We ran r2SCAN on Sr2LaRh4Sn3 (P-4m2) and found that its average Bader volume of Sr is 19.6 Å³, its average Bader volume of La is 22.0 Å³, its average Bader volume of Rh is 25.2 Å³ and its average Bader volume of Sn is 24.4 Å³.
We ran r2SCAN shifted to the HSE06 gap on BaNb2O4 (Pbcm, orthorhombic) and found that its real part of the refractive index for E ∥ a at 589 nm is 3.24, its nb(589 nm) is 2.23 and its refractive index along the c axis at 589 nm is 3.33.
We ran r2SCAN on Sc3AlO (P63/mmc) and found that its optical reflectivity R at 450 nm is 42 %, its optical reflectivity R at 550 nm is 49 %, its optical reflectivity R at 633 nm is 49 % and its optical reflectivity R at 650 nm is 49 %.
We ran HSE06 on Ba4Pb2Zn4B14O31 (P1, triclinic) and found that its calculated minimum direct band gap is 5.10 eV, its calculated energy gap including spin-orbit interaction is 4.64 eV and its calculated smallest direct gap including spin–orbit coupling (SOC) is 4.80 eV.
We ran r2SCAN on VFeRhIr (I-4m2, tetragonal) and found that its Im ε_inter at ħω = 3 eV is 26 and its Im ε_inter at ħω = 5 eV is 8.5.
We ran r2SCAN+rVV10 on C2H2N6 (P21/c, monoclinic) and found that its electron DOS effective mass is 7.0 m₀, its effective density of states at the conduction band edge at room temperature is 4.7e+20 cm^-3, its energy separation between the two lowest conduction bands is 0.00 eV, its hole effective mass is 2.9 m₀, its hole DOS mass mdh is 7.1 m₀ and its 300 K effective density of valence-band states NV is 4.7e+20 cm^-3.
When LiAc2USe6 (R3) is calculated with r2SCAN+rVV10, the cell volume per atom is 28.1 Å^3/atom.
When CsNa2VSe4 (I-42m) is calculated with r2SCAN+rVV10, the Na quadrupolar coupling constant CQ (absolute value) is 3.11 MHz, the highest Na NQR frequency is 1.56 MHz, the Vzz at the V nucleus is -0.80 ×10²¹ V/m², the asymmetry parameter of the electric field gradient at V is 0.00, the V quadrupolar coupling constant CQ (absolute value) is 1.01 MHz and the highest V NQR frequency is 0.216 MHz.
When MgZn2-type ErOs2 is calculated with r2SCAN, the density of states at the Fermi level is 1.01 per eV per atom.
When K3Be2PaO6 (P-3m1, trigonal) is calculated with r2SCAN, the electron DOS effective mass is 4.4 m₀, the effective density of states at the conduction band edge at room temperature is 2.3e+20 cm^-3, the energy separation between the two lowest conduction bands is 0.03 eV, the hole effective mass is 3.2 m₀, the hole DOS mass mdh is 4.9 m₀ and the 300 K effective density of valence-band states NV is 2.7e+20 cm^-3.
We ran r2SCAN on In2AlN3 (Cmc21, orthorhombic) and found that its In 5s electron count per atom (filled states) is 0.8, its mean energy of the filled indium 5s states measured from the valence band edge is -5.36 eV, its In 5p electron count per atom (filled states) is 1.0, its mean energy of the filled indium 5p states measured from the valence band edge is -2.85 eV, its Al 3p electron count per atom (filled states) is 0.9 and its mean energy of the filled aluminum 3p states measured from the valence band edge is -3.49 eV.
We ran r2SCAN on the 99Ru nuclear gamma resonance (NGR) spectrum of ZrVRu (Imma, orthorhombic) and found that its ruthenium isomer shift referenced to metallic ruthenium is 0.23 mm/s, its Mössbauer quadrupole coupling of ruthenium is -0.71 mm/s, its Vzz at the Ru nucleus is -9.14 ×10²¹ V/m² and its asymmetry parameter of the electric field gradient at Ru is 0.02.